First-principles data

Compound & Space group & System & Method & Remark & Highest zone-center phonon frequency [cm-1] \\
\hline
Al$_{4}$FeNi$_{2}$ & I4/mmm, tetragonal & - & MACE-MPA-0 (machine-learned potential) & without LO-TO splitting & 379 \\
Ba$_{2}$CoO$_{6}$Os & Fm-3m, cubic & - & MACE-MPA-0 (machine-learned potential) & not the ground state; without LO-TO splitting & 650 \\
Ca$_{6}$NZn$_{2}$ & Fm-3m, cubic & - & PET-OMat-S (machine-learned potential) & without LO-TO splitting & 344 \\
Ir3PtPd3Al & C2/c & - & PET-OMat-S (machine-learned potential) & without LO-TO splitting & 267 \\
C$_{5}$H$_{3}$Br$_{2}$N & Fmm2, orthorhombic & - & HSE06+D3(BJ) & without LO-TO splitting & 3247 \\
Ag$_{3}$Fe & Pm-3m, cubic & - & PET-OMat-S (machine-learned potential) & not the ground state; without LO-TO splitting & 175 \\
CaNb$_{2}$S$_{6}$ & C2/m, monoclinic & - & GGA-PBEsol & without LO-TO splitting & 438 \\
HfO$_{6}$Ti$_{2}$ & C2/m, monoclinic & - & SevenNet-l3i5 (machine-learned potential) & without LO-TO splitting & 783 \\
C$_{3}$F$_{6}$ & P-1, triclinic & at p = 1 GPa & HSE06+D3(BJ) & without LO-TO splitting & 1860 \\
BiGaO$_{8}$V$_{2}$ & P-1, triclinic & - & PET-OMAD-S (machine-learned potential) & without LO-TO splitting & 878 \\
Os$_{2}$Y & Fd-3m, cubic & - & GGA-PBEsol & without LO-TO splitting & 218 \\
PdSbU & P6$_{3}$/mmc, hexagonal & - & GGA-PBEsol & doubtful: this method may have relaxed the cell to another structure than the given one; without LO-TO splitting & 157 \\
Ni3CuAl6 & P3m1 & - & SevenNet-0 (machine-learned potential) & without LO-TO splitting & 326 \\
MnRh2In & P4/mmm & +1% biaxial strain in the (001) plane & r²SCAN & without LO-TO splitting & 243 \\
Hg$_{2}$SSn$_{2}$Te$_{3}$ & Pmmm, orthorhombic & - & PET-OMAD-S (machine-learned potential) & without LO-TO splitting & 154 \\
Fe2IrAl3 & P4/mmm & - & PET-OMat-S (machine-learned potential) & without LO-TO splitting & 389 \\